Within HSE06, a Si3≡Si• dangling bond near the SiO2/Si(001) interface (0.7 Å into the Si from interface 2, total charge -1, reaction: Si-H + H in a bond of the channel → bare Si + H2) (remark: one path at one site in one model; the bonds that change differ from those named; this method missed its lab check) is found to have an energy barrier from the initial state to the transition state of 0.84 eV, a reverse barrier of 0.99 eV and a reaction energy, ΔE of -0.15 eV.